DFT results

According to HSE06@PBE, wurtzite magnesium selenide(11-20) (film thickness 10.6 Å) has an E_vac − E_CBM of 3.1 eV.